Computed values

HSE06 hybrid DFT gives a missing oxygen atom near the interface of o-Hf$_{0.5}$Zr$_{0.5}$O$_{2}$(100) on a-SiO$_{2}$ (distance from interface 2 into o-Hf$_{0.5}$Zr$_{0.5}$O$_{2}$: 1.8 Å, site bonded to 1 hafnium and 2 zirconium atoms) (remark: one site in one model; not converged with the cell's size; this method missed its lab check; includes rebonding) a vertical level above valence band of orthorhombic Hf0.5Zr0.5O2 (charge +2 to +1) of 5.41 eV, an energy gained by relaxing the defect in charge state +1 from the geometry of charge state +2 of 1.62 eV, a vertical level above valence band of orthorhombic Hf0.5Zr0.5O2 (charge +1 to +2) of 2.26 eV, an energy gained by relaxing the defect in charge state +2 from the geometry of charge state +1 of 1.53 eV and an offset ΔQ of the potential energy minima in the configuration coordinate diagram, +2/+1 of 8.4 amu^½ Å.